Calculations on trigonal Zn3Mg3TeSe5 in P31m, trigonal with DFT-PBEsol yield an average ε∞ of 6.205 and a long-wavelength index of refraction (isotropic average) of 2.491.